Calculated properties

* ZrHfO$_{4}$ (Pc, #7), defect pair of Ta replacing Hf and Ga replacing Hf, polar orthorhombic phase, Hf and Zr in alternate (001) planes, charge -1, spin 1/2, about C1 symmetry, nucleus: Zr with 7 O at 2.03 to 2.29 Å, 3.44 Å from the atom with the most spin: r²SCAN on HSE06 geometries (remark: hardly checked against measurements for such a metal; the isotropic part is numerically unsure by about 3 MHz; the isotropic part lacks core polarization; in a test radical the isotropic part was over 25% off the all-electron value) a$_{iso}$(⁹¹Zr) -5.46 MHz
* o-HfO$_{2}$ (Pca2$_{1}$, #29), defect pair of Zr replacing Hf and C replacing O, charge -1, spin 1/2, on the O site with 4 Hf at a mean 2.18 Å, about C1 symmetry, nucleus: Zr with 6 O at 2.05 to 2.29 Å and 1 C at 2.19 Å, part of the defect, 2.19 Å from the atom with the most spin: DD-PBE0 on HSE06 geometries (remark: this charge is never the stable one; the isotropic part is numerically unsure by about 3 MHz; the electron may be partly the host's own; the isotropic part lacks core polarization) a$_{iso}$(⁹¹Zr) -39.1 MHz